Simulation summary

B2 MgSc (Pm-3m, No. 221) / PBEsol+U / electronic density of states near the Fermi level (within about 0.2 eV): 1.239 states/eV per atom / average electron speed at the Fermi level: 3.064 10⁵ m/s
Ti2CuZnSi4 (P-4m2, No. 115) / RPBE / electronic density of states near the Fermi level (within about 0.2 eV): 0.201 states/eV per atom
Ca2Pd2Ge (Fdd2, No. 43) / PBEsol / electronic density of states near the Fermi level (within about 0.2 eV): 0.323 states/eV per atom
CoNi2Al6 (I4/mmm) / PBE / electronic density of states near the Fermi level (within about 0.2 eV): 0.540 states/eV per atom
NaAgAs (P63/mmc) / r²SCAN (remark: doubtful) / electronic density of states near the Fermi level (within about 0.2 eV): 0.415 states/eV per atom
Ga2S2Se (P-3m1, No. 164), constrained to the Sc2S2Se lattice / r²SCAN+rVV10 / electronic density of states near the Fermi level (within about 0.2 eV): 0.348 states/eV per atom
Mn4HgPb (P-6m2, No. 187) / PBEsol (remark: not the ground state) / electronic density of states near the Fermi level (within about 0.2 eV): 0.832 states/eV per atom / electron spin polarization in an energy window around EF: -37.55 % / max. atomic spin moment ms: 3.433 Bohr magnetons
ScCoTeSe (P3m1) / r²SCAN / electronic density of states near the Fermi level (within about 0.2 eV): 0.744 states/eV per atom / average electron speed at the Fermi level: 2.876 10⁵ m/s